Computed values

AuIF6 [Fm-3m] by GGA-PBEsol => electron effective mass 0.55 m_e
In3Ga4AlP8 [Pm], +6.75% shear strain between [100] and [010] by LDA => electron effective mass 0.11 m_e
Cu₂Se₄SiSr [I222] by LDA => electron effective mass 0.37 m_e
N₃Rb [R3̄m] by HSE06 => electron effective mass 0.90 m_e
Ca₂MoO₅ [C2] by GGA-PBEsol => electron effective mass 3.07 m_e
Cd₂CsLi₂RbTe₄ [C222] by HSE06 => electron effective mass 0.19 m_e
ScTlSe2O8 [P-3m1] by r²SCAN => electron effective mass 0.66 m_e
N₆Zn [C2], biaxially strained by +2.4% in the (010) plane, cell otherwise fixed by r²SCAN (remark: doubtful) => electron effective mass 1.41 m_e
C₁₆H₄Br₄N₄ [P1̄], biaxially strained by +3.6% in the (100) plane, cell otherwise fixed by r2SCAN+D4 (remark: doubtful) => electron effective mass 2.75 m_e
Hf2FePtSb2 [I-42d], +1.2% biaxial strain in the (001) plane by r²SCAN (remark: doubtful) => electron effective mass 2.70 m_e
Te [R3̄], at a pressure of 1.5 GPa by LDA (remark: doubtful: the gap is so narrow that the bands may be inverted) => electron effective mass 0.11 m_e [experiment: Te (P3121) at ambient pressure: electron mass = 0.08 m_e (density-of-states)]
F₆HfInNa [P312], biaxial ε∥ = +3%, (101̄0) plane by AK13 (remark: doubtful) => electron effective mass 2.43 m_e
HLaS [P6̄m2], at a pressure of 12 GPa by r²SCAN => electron effective mass 0.37 m_e
C₆H₅IN₂ [P1̄] by r2SCAN+D3(BJ) (remark: doubtful) => electron effective mass 4.16 m_e
Ge4Se3Te [Pm], -1.6% uniaxial strain along [010] by rSCAN (remark: doubtful) => electron effective mass 0.28 m_e
C₃₄H₁₆ [P2₁/c], biaxial ε∥ = -2.25%, (001) plane by r2SCAN+rVV10 => electron effective mass 1.12 m_e
Ir4Sb4TeS3 [R3] by LDA => electron effective mass 0.57 m_e
Ga₂N₄SnZn [Pm] by r²SCAN => electron effective mass 0.11 m_e
HgN₃O₆Tl [R3] by HSE06 => electron effective mass 0.46 m_e
Sn2SeO5 [P-421c] by GGA-PBEsol => electron effective mass 1.38 m_e
chlorothiazide (C₇H₆ClN₃O₄S₂) [P1] by LDA (remark: doubtful) => electron effective mass 5.08 m_e
Cu₇O₄Tl [C2/m] by vdW-DF-cx => electron effective mass 0.21 m_e
C₆H₂Cl₂O₄ [P2₁/c], at a pressure of 1.5 GPa by r²SCAN => electron effective mass 2.88 m_e
Hf₂O₉Pb₃Sn [P4/mmm], at a pressure of 1.5 GPa by r²SCAN (remark: doubtful) => electron effective mass 0.30 m_e
AlCuMgTe₃ [Cm] by r²SCAN (remark: doubtful) => electron effective mass 0.19 m_e
C6H6AlIO2 [P-1] by HSE06+D3 (remark: doubtful) => electron effective mass 4.25 m_e
MgNi₂O₃ [C2/m] by r²SCAN (remark: doubtful) => electron effective mass 1.15 m_e
C9H7N3 [P-1] by HSE06+D3(BJ) => electron effective mass 1.68 m_e
Al₄Ga₂P₃Sb₃ [P4̄m2], biaxial ε∥ = -2.4%, (001) plane by HSE06 => electron effective mass 0.27 m_e
HfS₄Sr₂ [Pbam] by mBEEF => electron effective mass 0.66 m_e
H₆KMnNa [F4̄3m] by LDA => electron effective mass 2.16 m_e
C₁₆H₁₂N₂O₈PtS₄ [P1̄], at a pressure of 2 GPa by HSE06+D3(BJ) (remark: doubtful: the cell isn't fully relaxed) => electron effective mass 1.17 m_e